wurtzite-type GaN with calcium substituted on 16.7% and zirconium on 16.7% of the cation sites, (0001) film at -2% biaxial strain, one quasi-random Ga32Ca8Zr8N48 cell, uniform polarization reversal through the layered hexagonal structure
functional: GGA-PBEsol
remark: the same calculation in r2SCAN+rVV10 missed its lab check; real films switch at far lower fields
intrinsic coercive field from the maximum slope of the switching path, forward: 29.4 MV/cm
Ec,int from the path's maximum slope, backward direction: 33.8 MV/cm

Y-doped polar orthorhombic HfO2 (Pca2₁) with Y on 6.25% of cation sites and charge-compensating vacancies on 1.56% of O sites, (001) film at -1% biaxial strain, one quasi-random Hf30Y2O63 cell, uniform polarization reversal with oxygen crossing the cation planes, through Pbcm
functional: r²SCAN
remark: the same calculation in r2SCAN+rVV10 missed its lab check; real films switch at far lower fields
intrinsic coercive field from the maximum slope of the switching path, forward: 19.7 MV/cm
Ec,int from the path's maximum slope, backward direction: 19.6 MV/cm

wurtzite-type GaN with beryllium substituted on 12.5% and germanium on 12.5% of the cation sites, stress-free, one quasi-random Ga36Be6Ge6N48 cell, uniform polarization reversal through the layered hexagonal structure
functional: r²SCAN
remark: the same calculation in r2SCAN+rVV10 missed its lab check; real films switch at far lower fields
intrinsic coercive field from the maximum slope of the switching path, forward: 36.8 MV/cm
Ec,int from the path's maximum slope, backward direction: 37.3 MV/cm

Si- and Ti-codoped o-HfO2 (Pca2₁), Si at 6.25% and Ti at 6.25% of the cation sublattice, stress-free, one quasi-random Hf28Si2Ti2O64 cell, uniform polarization reversal through the tetragonal structure
functional: r²SCAN
remark: the same calculation in r2SCAN+rVV10 missed its lab check; the polar phase is strongly distorted; the tetragonal structure is distorted; real films switch at far lower fields
intrinsic coercive field from the maximum slope of the switching path, forward: 16.9 MV/cm
Ec,int from the path's maximum slope, backward direction: 16.0 MV/cm